At the detailed balance with unit sticking on r2SCAN+rVV10//rev-vdW-DF2 level, AlCpCl2 adsorbed on Al/Ru-terminated RuAl(110) (remark: the same calculation in rev-vdW-DF2 missed its lab check on binding energies; an adsorbate's ring lies on the surface, and has nearly left its metal; the slab's lower magnetic state isn't used) shows a log10 of the desorption rate constant in s⁻¹ (200 °C) of -20.3, a log10 of the desorption rate constant in s⁻¹ (300 °C) of -13.5 and a log10 of the desorption rate constant in s⁻¹ (400 °C) of -8.7.
At the detailed balance with unit sticking on optB88-vdW//rev-vdW-DF2 level, surface-bound AlCl2F on aluminum-terminated Ni2Al3(10-11) (remark: the same calculation in rev-vdW-DF2 missed its lab check on binding energies) shows a log10 of the desorption rate constant in s⁻¹ (200 °C) of -10.7, a log10 of the desorption rate constant in s⁻¹ (300 °C) of -6.0 and a log10 of the desorption rate constant in s⁻¹ (400 °C) of -2.6.